Compound; Symmetry; Method; Result
Rb2Y2NpSe6; C2/m; r²SCAN+rVV10 shifted to the HSE06 gap; "refractive index at 589 nm normal to the ab plane 2.19; principal refractive index at 589 nm (8° from a) 2.43; principal refractive index at 589 nm approximately along b* 2.43"
CsCdMoF6; Imma; r²SCAN+U shifted to the HSE06 gap; "RI at 589 nm (along a) 1.55; refractive index along the b axis at 589 nm 1.54; refractive index at 589 nm for light polarized along c 1.55"
Sr2UAmO6; P2_1/c; r²SCAN+U shifted to the HSE06 gap; "refractive index n for 589 nm light polarised at 23° to the c axis 2.03; refractive index along the b axis at 589 nm 2.05; principal refractive index at 589 nm (12° from a) 2.05"
C15H7BBr4F2N2; C2/c; r²SCAN+rVV10 shifted to the HSE06 gap; "refractive index n for 589 nm light polarised at 8° to the c axis 1.64; refractive index along the b axis at 589 nm 2.35; n (λ = 589 nm, E nearly ⊥ bc) 3.46"
Tl4Ce3NpS8; R-3m; r²SCAN+rVV10 shifted to the HSE06 gap; "refractive index at 589 nm (E ⊥ c) 2.62; refractive index at 589 nm for light polarized along c 2.54"
NiSnTaO6; P4_2nm; r²SCAN+U shifted to the HSE06 gap; "refractive index at 589 nm (E ⊥ c) 2.64; refractive index at 589 nm for light polarized along c 2.06"
RbH5P2O8; C2/c; r²SCAN shifted to the HSE06 gap; "principal refractive index at 589 nm (39° from a) 1.47; refractive index along the b axis at 589 nm 1.52; refractive index n for 589 nm light polarised at 27° to the c axis 1.53"
Ba2AgInO4; P4/mmm; r²SCAN shifted to the HSE06 gap; "refractive index at 589 nm (E ⊥ c) 2.09; refractive index at 589 nm for light polarized along c 2.18"
MnInGaF6; P312; r²SCAN+U shifted to the HSE06 gap; "refractive index at 589 nm (E ⊥ c) 1.63; refractive index at 589 nm for light polarized along c 1.62"
Li6Ho(BO3)3; P2_1/c; r²SCAN shifted to the HSE06 gap; "refractive index n for 589 nm light polarised at 24° to the c axis 1.59; refractive index along the b axis at 589 nm 1.65; principal refractive index at 589 nm (39° from a) 1.65"
Cs2TcClF5; I4mm; r²SCAN shifted to the HSE06 gap; "refractive index at 589 nm (E ⊥ c) 1.57; refractive index at 589 nm for light polarized along c 1.64"
Rb3WO3F3; R3; r²SCAN shifted to the HSE06 gap; "refractive index at 589 nm (E ⊥ c) 1.68; refractive index at 589 nm for light polarized along c 1.57"
RbLiZnS2; I-4m2; r²SCAN shifted to the HSE06 gap; "refractive index at 589 nm (E ⊥ c) 2.14; refractive index at 589 nm for light polarized along c 2.08"
Ra2CuScO4; P4/mmm; r²SCAN shifted to the HSE06 gap; "refractive index at 589 nm (E ⊥ c) 2.11; refractive index at 589 nm for light polarized along c 2.15"
Ca2ScNbO6; C2/m; r²SCAN shifted to the HSE06 gap; "refractive index along the b axis at 589 nm 2.10; refractive index n for 589 nm light polarised at 22° to the c axis 2.11; principal refractive index at 589 nm (58° from a) 2.12"
C28H28Br2N4O10Zn; P-1; r²SCAN+rVV10 shifted to the HSE06 gap; "principal refractive index at 589 nm (40° from a) 1.69; refractive index n for 589 nm light polarised at 28° to the c axis 1.79; n(589 nm) at 36° from the b axis 1.96"
MgV2O6; P2_1; r²SCAN shifted to the HSE06 gap; "refractive index along the b axis at 589 nm 2.29; refractive index at 589 nm for light polarized along c 2.33; RI at 589 nm (along a) 2.67"
Mn3Fe3Te2O16; P1; r²SCAN+U shifted to the HSE06 gap; "refractive index n for 589 nm light polarised at 6° to the c axis 2.23; RI at 589 nm (along a) 2.37; principal refractive index at 589 nm approximately along b* 2.40"
Rb3Y2InS6; C2/m; r²SCAN+rVV10 shifted to the HSE06 gap; "refractive index at 589 nm normal to the ab plane 2.22; RI at 589 nm (along a) 2.37; refractive index along the b axis at 589 nm 2.37"
K8Bi2Te; Immm; r²SCAN+rVV10 shifted to the HSE06 gap; "RI at 589 nm (along a) 2.96; refractive index along the b axis at 589 nm 2.92; refractive index at 589 nm for light polarized along c 3.14"
HgGaAlSe2S2; C2; r²SCAN+rVV10 shifted to the HSE06 gap; "refractive index along the b axis at 589 nm 2.66; RI at 589 nm (along a) 2.66; refractive index at 589 nm normal to the ab plane 2.81"
Nd3TaO7; C222_1; r²SCAN shifted to the HSE06 gap; "RI at 589 nm (along a) 2.07; refractive index along the b axis at 589 nm 2.07; refractive index at 589 nm for light polarized along c 2.03"
BaCmSi4N7; P6_3mc; r²SCAN shifted to the HSE06 gap; "refractive index at 589 nm (E ⊥ c) 2.23; refractive index at 589 nm for light polarized along c 2.24"
C7H4BClF3KO; P21/c; r²SCAN+rVV10 shifted to the HSE06 gap; "refractive index n for 589 nm light polarised at 6° to the c axis 1.49; refractive index along the b axis at 589 nm 1.81; n (λ = 589 nm, E nearly ⊥ bc) 1.82"
Cd2V2O7; P-1; r²SCAN shifted to the HSE06 gap; "refractive index n for 589 nm light polarised at 16° to the c axis 2.13; n (λ = 589 nm, E nearly ⊥ bc) 2.23; n(589 nm) at 9° from the b axis 2.25"
anorpiment (As2S3); -; r²SCAN+rVV10 shifted to the HSE06 gap; "refractive index at 589 nm for light polarized nearly perpendicular to the ab plane 2.62; n(589 nm) at 6° from the b axis 2.81; principal refractive index at 589 nm (6° from a) 2.85"
dittmarite-type KNiPO4·H2O; -; r²SCAN+U shifted to the HSE06 gap; "RI at 589 nm (along a) 1.64; refractive index along the b axis at 589 nm 1.64; refractive index at 589 nm for light polarized along c 1.66"
KCuTiSe2S; P21/m; r²SCAN shifted to the HSE06 gap; "principal refractive index at 589 nm (30° from a) 2.90; refractive index along the b axis at 589 nm 3.62; refractive index n for 589 nm light polarised at 53° to the c axis 4.64"
Ti3Pd4As4; I-42m; r²SCAN shifted to the HSE06 gap; "refractive index at 589 nm (E ⊥ c) 6.08; refractive index at 589 nm for light polarized along c 6.24"
CsSb2; C2/m; r²SCAN+rVV10 shifted to the HSE06 gap; "principal refractive index at 589 nm (18° from a) 3.05; refractive index n for 589 nm light polarised at 33° to the c axis 4.10; refractive index along the b axis at 589 nm 4.34"
TmPaSe4; C2/m; r²SCAN+rVV10 shifted to the HSE06 gap; "n (λ = 589 nm, E nearly ⊥ bc) 2.53; refractive index along the b axis at 589 nm 3.03; refractive index n for 589 nm light polarised at 6° to the c axis 3.08"
AgAlGeSe4; I-4; r²SCAN+rVV10 shifted to the HSE06 gap; "refractive index at 589 nm (E ⊥ c) 2.93; refractive index at 589 nm for light polarized along c 2.89"